Calculations on a (0 1 0)-oriented surface of anticotunnite Li$_{2}$O (d$_{slab}$ = 4.6 Å) with r2SCAN yield an ionization potential (IP) of 3.97 eV.

With r2SCAN, we obtain for a (0 0 1)-oriented surface of Sn$_{3}$Sb$_{2}$As (I4/mmm) (d$_{slab}$ = 17.9 Å) a calculated band gap of 0.00 eV.